crystal  space group  system  functional  remark  classical energy barrier to three-dimensional migration (no ZPE) [eV]  activation energy for three-dimensional migration including r2SCAN zero-point energy [eV]
PtAl2  Fm-3m  N migration by the interstitial mechanism  r2SCAN+rVV10 on rescaled r2SCAN geometries  not checked against measurements; a lower, broken-up form of the interstitial isn't counted  0.54  0.52
hexagonal TaN (tantalum nitride)  P6̄m2  H hopping between interstitial positions  PBEsol on rescaled r2SCAN geometries  not checked against measurements  2.45  2.44
orthorhombic TiSi₂ (titanium disilicide)  Fddd  Br hopping between interstitial positions, at rest Br takes a site of Si and pushes that atom out  r2SCAN+rVV10 on rescaled r2SCAN geometries  not checked against measurements; the small cell strains the saddle, raising its energy  2.40  2.39
hexagonal Pd₂Si (palladium silicide)  P6̄2m  O hopping between interstitial positions  PBEsol on rescaled r2SCAN geometries  not checked against measurements; reaching this path from the most stable site may cost more  1.51  1.54